Simulation summary

Calculations on the reaction O-H* + SiMe(NMe2)3 → O-SiMe(NMe2)2* + HNMe2 (SiMe(NMe2)3 = tris(dimethylamino)(methyl)silane) on amorphous SiO2 with a methylated surface, used as a model of SiOCH, having 2.8 Si-CH3 and 1.4 OH per square nanometer (1.45 nm² supercell, gas pressure 10 Pa) with transition-state theory on optB88-vdW//r2SCAN+rVV10 (remark: r2SCAN+rVV10 missed its lab check on sticking probabilities; one patch of a glass that a learned potential made; the slab may have a lower form) yield an Arrhenius activation energy at 250 °C, relative to the adsorbed state of 0.60 eV, a decadic logarithm of the rate coefficient in s⁻¹ for reaction out of the adsorbed state at 250 °C of 4.8, a log10 of the backward rate constant (s⁻¹) at 250 °C of -2.1 and a log10 of the probability of reaction per gas-surface collision at 250 °C of -4.2.